Computed values

When Pr₂O₂S [P3̄m1] is calculated with r²SCAN+rVV10, the orientation-averaged dn/dp is 2.83 10⁻³ per GPa, the maximum stress-optic constant C is 7.79 per TPa, the maximum acousto-optic figure of merit M2 for longitudinal waves is 2.27 10⁻¹⁵ s³/kg and the maximum Brillouin figure of merit n⁷p²/(ρv) is 164 10⁻⁹ m² s/kg.
When Hf7Cu10 [Cmce] is calculated with r²SCAN, quasi-harmonic to first order, the r2SCAN-calculated average linear thermal expansivity at T = 300 K is 9.8 10⁻⁶/K, the r²SCAN mean coefficient of linear thermal expansion (CLTE) between 300 and 1000 K is 10.1 10⁻⁶/K, the Grüneisen γ (300 K, r²SCAN) is 1.65 and the (∂P/∂T)_V at 300 K (r2SCAN) is 4.24 MPa/K.